Computed values

O vacancy with Mg in place of Hf beside it near the interface of monoclinic HfO2(001) on amorphous SiO2, d = 0.2 Å from interface 1 into m-HfO2
functional: HISS
remark: one site in one model; shallow levels aren't counted; the defect moves or rebonds away from this site; a nearby site is lower; a lower state of another sort isn't counted
lowest-formation-energy charge state at the VBM of monoclinic HfO2: 2 e
lowest-formation-energy charge state for EF at the conduction band edge of m-HfO2: -2 e